Calculated properties

We ran LDA on HfSe$_4$Ti (P2/m) and found that its volume is 22 A^3/atom.